bare W(110), surface W atom (bonded to 10 W, and to F of the adsorbate; level with the adsorbate-free surface's top heavy atom; one of 2 alike) beside reacted hexafluorobutadiene (split into 3 × F (on W) and C4F3 (on W)), coverage 0.88 per nm² / r2SCAN+rVV10 (remark: other products may be lower) / minimum bond distance r_min(W–W) 2.63 Å / maximum bond distance r_max(W–W) 3.22 Å / r(W_surf–F_ads) 2.08 Å